DFT-LDA predicts that Au3SiF7 (space group Cm) (remark: doubtful: it includes the strain energy of another functional's geometry) has an enthalpy of formation of -1.68 eV atom⁻¹. r2SCAN meta-GGA predicts that ordered Mg0.5Cd0.25Zn0.25Se (space group P-4m2) ((110)-plane biaxial strain: +2%, cell clamped out of plane) has an ε_s of 8.6. DFT (PBEsol) gives SrLa2PbO6 (strontium lanthanum lead oxide) (space group R-3) (with the lattice vectors of SrLa2SnO6) a frequency of the lowest Γ-point optical mode (negative values denote imaginary frequencies) of 112.3 1/cm, an average ε_∞ of 4.716, a static refractive index n(0) averaged over directions of 2.172 and a double refraction (n_e − n_o) of -0.078. r2SCAN meta-GGA gives CuMoO4-III (biaxial ε_∥ = -4.5%, (010) plane) (remark: not the ground state; without LO-TO splitting) a highest-frequency Γ mode without LO–TO splitting of 893 1/cm. DFT (PBEsol) gives CsAgSeF6 (space group P312) (with the lattice vectors of CsKSeF6) (remark: without LO-TO splitting) a highest-frequency Γ mode without LO–TO splitting of 495 1/cm. PET-OMAD-S (machine-learned potential) gives Au2PbSb2 (space group C2/m) a frequency of the highest optical mode at Γ in the computed cell of 130.8 1/cm. r2SCAN meta-GGA predicts that HfZrCS (space group R3m) has a DOS near E_F (about ±0.2 eV) of 0.095 states/eV per atom. DFT (PBEsol) predicts that ordered AgAlS0.5Se1.5 (space group C2) has a hole effective mass (harmonic mean over directions) of 0.419 mₑ, a G_VRH of 17.45 GPa, an aggregate Young's modulus Y (VRH) of 46.70 GPa, an isotropic Poisson ratio (VRH) of 0.338 and an aggregate compressional wave velocity V_P of 3.836 km/s. r2SCAN+SOC gives Ta3Ru4Cu (space group Pmmm) an enthalpy of formation of -0.36 eV atom⁻¹. DFT (PBEsol) gives Rh3In2S2 (space group R-3m) an enthalpy of formation of -0.56 eV atom⁻¹. r2SCAN meta-GGA predicts that wurtzite BeS (space group P63mc) (+1% biaxial strain in the (0001) plane) (remark: without LO-TO splitting) has a highest-frequency Γ mode without LO–TO splitting of 599 1/cm. DFT-LDA predicts that NaLiH4O2BrI (space group Pm) (at a pressure of 8 GPa) has a frequency of the lowest Γ-point optical mode (negative values denote imaginary frequencies) of 87.71 1/cm, an average ε_∞ of 3.493 and a static refractive index n(0) averaged over directions of 1.869.